## alpha-quartz SiO₂ in P3₂21, trigonal, hydrogen–boron defect pair (Hᵢ–B_Si), charge +1, spin 1/2, about C1 symmetry, nucleus: O with 2 Si at 1.60 to 1.64 Å, 2.63 Å from the atom with the most spin
r2SCAN on HSE06 geometries results
remark: HSE06, which gave the structure, may spread the hole too far
¹⁷O quadrupole coupling constant: -5.07 MHz
site spin magnetisation (Voronoi-cell integration): 0.054 electrons

## monoclinic HfO₂ in P2₁/c, monoclinic, native oxygen interstitial (Oᵢ), charge +1, spin 1/2, about C1 symmetry, nucleus: O with 1 O at 1.38 Å and 3 Hf at 2.17 to 2.77 Å, part of the defect and with the most spin
r2SCAN on HSE06 geometries results
remark: the sign means little, as η is near 1
¹⁷O quadrupole coupling constant: 13.8 MHz

## sapphire (Al₂O₃), native aluminum interstitial (Alᵢ), charge -2, spin 1/2, about C3 symmetry, nucleus: O with 4 Al at 1.82 to 2.00 Å, 3.67 Å from the atom with the most spin, mean of 3 alike
r2SCAN on HSE06 geometries results
remark: the state is in doubt
¹⁷O quadrupole coupling constant: 2.12 MHz
site spin magnetisation (Voronoi-cell integration): 0.002 electrons

## m-ZrO₂, substitutional copper impurity at the zirconium site (Cu_Zr), charge +2, spin 3/2, about C1 symmetry, nucleus: O with 3 Zr at 2.09 to 2.16 Å, 3.93 Å from the atom with the most spin
r2SCAN on HSE06 geometries results
remark: a lower, rearranged state exists; the ground state is unsure; the sign means little, as η is near 1
¹⁷O quadrupole coupling constant: -1.43 MHz